Calculated properties

At the scalar-relativistic Hartree-Fock level, the Li + Cu system (two neutral atoms in free space) (lowest electronic state found, head-on collision, vs. center-of-mass energy) (remark: not checked against measurements) shows a minimum internuclear distance at a collision energy of 1000 eV of 0.2631 Å and a minimum internuclear distance at a collision energy of 3000 eV of 0.1554 Å. According to scalar-relativistic Hartree-Fock, the V + Zn system (two neutral atoms in free space) (lowest electronic state found, head-on collision, vs. center-of-mass energy) (remark: not checked against measurements) has a minimum internuclear distance at a collision energy of 1000 eV of 0.523 Å and a minimum internuclear distance at a collision energy of 3000 eV of 0.3648 Å. At the scalar-relativistic ωB97M-V level, an isolated pair of neutral Ar and Nb atoms (lowest electronic state found, head-on collision, by centre-of-mass energy) (remark: not checked against measurements) shows a minimum internuclear distance at a collision energy of 1 eV of 2.190 Å, a minimum internuclear distance at a collision energy of 3 eV of 1.956 Å, a minimum internuclear distance at a collision energy of 10 eV of 1.663 Å, a minimum internuclear distance at a collision energy of 30 eV of 1.372 Å, a minimum internuclear distance at a collision energy of 100 eV of 1.062 Å and a minimum internuclear distance at a collision energy of 300 eV of 0.808 Å. At the scalar-relativistic LDA level, the Al + Co system (two neutral atoms in free space) (lowest electronic state found, head-on collision, vs. center-of-mass energy) (remark: not checked against measurements) shows a minimum internuclear distance at a collision energy of 1000 eV of 0.441 Å and a minimum internuclear distance at a collision energy of 3000 eV of 0.2923 Å. According to scalar-relativistic r2SCAN, the S + Pd system (two neutral atoms in free space) (lowest electronic state found, head-on collision, vs. center-of-mass energy) (remark: not checked against measurements) has a minimum internuclear distance at a collision energy of 1000 eV of 0.551 Å and a minimum internuclear distance at a collision energy of 3000 eV of 0.377 Å. According to scalar-relativistic MP2, the Si + Pb system (two neutral atoms in free space) (lowest electronic state found, head-on collision, vs. center-of-mass energy) (remark: not checked against measurements) has a minimum internuclear distance at a collision energy of 300 eV of 0.836 Å. At the scalar-relativistic r2SCAN level, an isolated pair of neutral Si and Bi atoms (lowest electronic state found, head-on collision, by centre-of-mass energy) (remark: not checked against measurements; lacks spin-orbit coupling, which matters here) shows a minimum internuclear distance at a collision energy of 1 eV of 1.870 Å, a minimum internuclear distance at a collision energy of 3 eV of 1.787 Å, a minimum internuclear distance at a collision energy of 10 eV of 1.612 Å, a minimum internuclear distance at a collision energy of 30 eV of 1.379 Å and a minimum internuclear distance at a collision energy of 100 eV of 1.086 Å. At the scalar-relativistic Hartree-Fock level, the V + Hg system (two neutral atoms in free space) (lowest electronic state found, head-on collision, vs. center-of-mass energy) (remark: not checked against measurements) shows a minimum internuclear distance at a collision energy of 1000 eV of 0.649 Å and a minimum internuclear distance at a collision energy of 3000 eV of 0.4641 Å. According to scalar-relativistic r2SCAN, the F + Sr system (two neutral atoms in free space) (lowest electronic state found, head-on collision, vs. center-of-mass energy) (remark: not checked against measurements) has a minimum internuclear distance at a collision energy of 1 eV of 1.471 Å, a minimum internuclear distance at a collision energy of 3 eV of 1.419 Å, a minimum internuclear distance at a collision energy of 10 eV of 1.291 Å, a minimum internuclear distance at a collision energy of 30 eV of 1.098 Å, a minimum internuclear distance at a collision energy of 100 eV of 0.864 Å and a minimum internuclear distance at a collision energy of 300 eV of 0.661 Å. According to scalar-relativistic Hartree-Fock, the Nb + Ag system (two neutral atoms in free space) (lowest electronic state found, head-on collision, vs. center-of-mass energy) (remark: not checked against measurements) has a minimum internuclear distance at a collision energy of 1000 eV of 0.690 Å and a minimum internuclear distance at a collision energy of 3000 eV of 0.4881 Å. According to scalar-relativistic PBE0, the S + Kr system (two neutral atoms in free space) (lowest electronic state found, head-on collision, vs. center-of-mass energy) (remark: not checked against measurements) has a minimum internuclear distance at a collision energy of 1000 eV of 0.524 Å and a minimum internuclear distance at a collision energy of 3000 eV of 0.3469 Å. According to scalar-relativistic MP2, the Cr + Pt system (two neutral atoms in free space) (lowest electronic state found, head-on collision, vs. center-of-mass energy) (remark: not checked against measurements; lacks spin-orbit coupling, which matters here) has a minimum internuclear distance at a collision energy of 30 eV of 1.294 Å and a minimum internuclear distance at a collision energy of 100 eV of 1.068 Å. According to scalar-relativistic Hartree-Fock, the Ni + La system (two neutral atoms in free space) (lowest electronic state found, head-on collision, vs. center-of-mass energy) (remark: not checked against measurements) has a minimum internuclear distance at a collision energy of 10 eV of 1.642 Å, a minimum internuclear distance at a collision energy of 30 eV of 1.349 Å, a minimum internuclear distance at a collision energy of 100 eV of 1.082 Å, a minimum internuclear distance at a collision energy of 300 eV of 0.864 Å, a minimum internuclear distance at a collision energy of 1000 eV of 0.636 Å and a minimum internuclear distance at a collision energy of 3000 eV of 0.4559 Å. At the scalar-relativistic LDA level, the Nb + Hg system (two neutral atoms in free space) (lowest electronic state found, head-on collision, vs. center-of-mass energy) (remark: not checked against measurements) shows a minimum internuclear distance at a collision energy of 1000 eV of 0.734 Å and a minimum internuclear distance at a collision energy of 3000 eV of 0.535 Å. According to scalar-relativistic ωB97M-V, the H + Nb system (two neutral atoms in free space) (lowest electronic state found, head-on collision, vs. center-of-mass energy) (remark: not checked against measurements) has a minimum internuclear distance at a collision energy of 1 eV of 1.209 Å, a minimum internuclear distance at a collision energy of 3 eV of 1.122 Å, a minimum internuclear distance at a collision energy of 10 eV of 0.949 Å, a minimum internuclear distance at a collision energy of 30 eV of 0.742 Å, a minimum internuclear distance at a collision energy of 100 eV of 0.519 Å and a minimum internuclear distance at a collision energy of 300 eV of 0.3344 Å. According to scalar-relativistic CCSD(T), the Pd + Ba system (two neutral atoms in free space) (lowest electronic state found, head-on collision, vs. center-of-mass energy) (remark: not checked against measurements) has a minimum internuclear distance at a collision energy of 1 eV of 1.906 Å, a minimum internuclear distance at a collision energy of 3 eV of 1.829 Å, a minimum internuclear distance at a collision energy of 10 eV of 1.670 Å, a minimum internuclear distance at a collision energy of 30 eV of 1.467 Å, a minimum internuclear distance at a collision energy of 100 eV of 1.214 Å and a minimum internuclear distance at a collision energy of 300 eV of 0.982 Å. According to scalar-relativistic Hartree-Fock, the V + La system (two neutral atoms in free space) (lowest electronic state found, head-on collision, vs. center-of-mass energy) (remark: not checked against measurements) has a minimum internuclear distance at a collision energy of 3000 eV of 0.439 Å. At the scalar-relativistic LDA level, the Ru + La system (two neutral atoms in free space) (lowest electronic state found, head-on collision, vs. center-of-mass energy) (remark: not checked against measurements) shows a minimum internuclear distance at a collision energy of 1 eV of 1.624 Å, a minimum internuclear distance at a collision energy of 3 eV of 1.592 Å, a minimum internuclear distance at a collision energy of 10 eV of 1.513 Å, a minimum internuclear distance at a collision energy of 30 eV of 1.378 Å, a minimum internuclear distance at a collision energy of 100 eV of 1.173 Å and a minimum internuclear distance at a collision energy of 300 eV of 0.960 Å. According to scalar-relativistic LDA, the P + La system (two neutral atoms in free space) (lowest electronic state found, head-on collision, vs. center-of-mass energy) (remark: not checked against measurements) has a minimum internuclear distance at a collision energy of 1 eV of 1.771 Å, a minimum internuclear distance at a collision energy of 3 eV of 1.714 Å, a minimum internuclear distance at a collision energy of 10 eV of 1.578 Å, a minimum internuclear distance at a collision energy of 30 eV of 1.381 Å, a minimum internuclear distance at a collision energy of 100 eV of 1.104 Å and a minimum internuclear distance at a collision energy of 300 eV of 0.819 Å. At the scalar-relativistic ωB97M-V level, a pair of neutral Os atoms in vacuum (lowest electronic state found, head-on collision, vs. center-of-mass energy) (remark: not checked against measurements) shows a minimum internuclear distance at a collision energy of 300 eV of 0.995 Å, a minimum internuclear distance at a collision energy of 1000 eV of 0.768 Å and a minimum internuclear distance at a collision energy of 3000 eV of 0.583 Å. According to scalar-relativistic Hartree-Fock, the Sc + Ga system (two neutral atoms in free space) (lowest electronic state found, head-on collision, vs. center-of-mass energy) (remark: not checked against measurements) has a minimum internuclear distance at a collision energy of 1000 eV of 0.524 Å and a minimum internuclear distance at a collision energy of 3000 eV of 0.3587 Å. At the scalar-relativistic MP2 level, the Sc + Br system (two neutral atoms in free space) (lowest electronic state found, head-on collision, vs. center-of-mass energy) (remark: not checked against measurements; less sure, as one determinant describes the pair poorly) shows a minimum internuclear distance at a collision energy of 100 eV of 1.051 Å. According to scalar-relativistic MP2, the Al + As system (two neutral atoms in free space) (lowest electronic state found, head-on collision, vs. center-of-mass energy) (remark: not checked against measurements) has a minimum internuclear distance at a collision energy of 1 eV of 1.743 Å, a minimum internuclear distance at a collision energy of 3 eV of 1.644 Å, a minimum internuclear distance at a collision energy of 10 eV of 1.452 Å, a minimum internuclear distance at a collision energy of 30 eV of 1.203 Å, a minimum internuclear distance at a collision energy of 100 eV of 0.912 Å and a minimum internuclear distance at a collision energy of 300 eV of 0.692 Å. At the scalar-relativistic PBE0 level, the B + In system (two neutral atoms in free space) (lowest electronic state found, head-on collision, vs. center-of-mass energy) (remark: not checked against measurements) shows a minimum internuclear distance at a collision energy of 1000 eV of 0.3953 Å and a minimum internuclear distance at a collision energy of 3000 eV of 0.2509 Å.